[TASK on r2SCAN geometries] β-Ga2O3 (C2/m) with Nb on 4.17% of the Ga sites (1.6×10²¹ cm⁻³), periodic array of neutral dopants, site beside 6 O, at the undoped r2SCAN lattice, site symmetry m, no spin-orbit coupling (remark: not checked against measurements; dopant states pin the Fermi level, so the carrier count is an estimate): mean energy of the second-lowest majority-spin Nb d level in the conduction band (above the valence band edge) = 5.16 eV, bottom of the second-lowest majority-spin Nb d level in the conduction band (above the valence band edge) = 5.12 eV, top of the second-lowest majority-spin Nb d level in the conduction band (above the valence band edge) = 5.18 eV, filling of the second-lowest majority-spin Nb d level in the conduction band = 0.0 %, share on Nb of the second-lowest majority-spin Nb d level in the conduction band = 80 %
[TASK on r2SCAN geometries] β-Ga2O3 (C2/m) with Nb on 8.33% of the Ga sites (3.2×10²¹ cm⁻³), periodic array of neutral dopants, site beside 6 O, at the undoped r2SCAN lattice, site symmetry m, no spin-orbit coupling (remark: not checked against measurements; dopant states pin the Fermi level, so the carrier count is an estimate): mean energy of the second-lowest majority-spin Nb d level in the conduction band (above the valence band edge) = 5.21 eV, bottom of the second-lowest majority-spin Nb d level in the conduction band (above the valence band edge) = 5.12 eV, top of the second-lowest majority-spin Nb d level in the conduction band (above the valence band edge) = 5.35 eV, filling of the second-lowest majority-spin Nb d level in the conduction band = 0.0 %, share on Nb of the second-lowest majority-spin Nb d level in the conduction band = 81 %
[TASK on r2SCAN geometries] InGaZnO4 (R3m) with Nb on 11.1% of the In sites (1.4×10²¹ cm⁻³), crystal with Ga and Zn in separate layers, periodic array of neutral dopants, at the undoped r2SCAN lattice, site symmetry m, no spin-orbit coupling (remark: not checked against measurements; another form is close in energy, and other methods may prefer it; dopant states pin the Fermi level, so the carrier count is an estimate): mean energy of the second-lowest majority-spin Nb d level in the conduction band (above the valence band edge) = 3.62 eV, bottom of the second-lowest majority-spin Nb d level in the conduction band (above the valence band edge) = 3.56 eV, top of the second-lowest majority-spin Nb d level in the conduction band (above the valence band edge) = 3.64 eV, filling of the second-lowest majority-spin Nb d level in the conduction band = 21 %, share on Nb of the second-lowest majority-spin Nb d level in the conduction band = 76 %
[TASK on r2SCAN geometries] bulk ZnO (P63mc) in which niobium occupies 6.25% of the zinc positions (impurity density 2.6×10²¹ cm⁻³), periodic neutral impurities, r2SCAN lattice of the undoped host, spin-orbit coupling neglected (remark: not checked against measurements): mean energy of the second-lowest majority-spin Nb d level in the conduction band (above the valence band edge) = 4.53 eV, bottom of the second-lowest majority-spin Nb d level in the conduction band (above the valence band edge) = 4.30 eV, top of the second-lowest majority-spin Nb d level in the conduction band (above the valence band edge) = 4.77 eV, filling of the second-lowest majority-spin Nb d level in the conduction band = 0.0 %, share on Nb of the second-lowest majority-spin Nb d level in the conduction band = 54 %
[HSE06 on r2SCAN geometries] InGaZnO4 (R3m) with Nb on 25% of the Ga sites (3.1×10²¹ cm⁻³), crystal with Ga and Zn in separate layers, periodic array of neutral dopants, at the undoped r2SCAN lattice, site symmetry m, no spin-orbit coupling (remark: not checked against measurements; another form is close in energy, and other methods may prefer it): mean energy of the second-lowest majority-spin Nb d level in the conduction band (above the valence band edge) = 5.49 eV, bottom of the second-lowest majority-spin Nb d level in the conduction band (above the valence band edge) = 5.03 eV, top of the second-lowest majority-spin Nb d level in the conduction band (above the valence band edge) = 5.98 eV, filling of the second-lowest majority-spin Nb d level in the conduction band = 0.0 %, share on Nb of the second-lowest majority-spin Nb d level in the conduction band = 62 %